Computed values

| crystal | case | method | BEEF-vdW error estimate for E_ads(Cl) [eV] | BEEF-vdW uncertainty in the adsorption energy of OH [eV] | σ_BEEF-vdW(ΔE_ads(Cl) − ΔE_ads(OH)) [eV] |
|---|---|---|---|---|---|
| cubic Laves phase HfZn2 | (111) surface, slab: large | the study of adsorption in BEEF-vdW (on RPBE's structures) | 0.18 | 0.21 | 0.06 |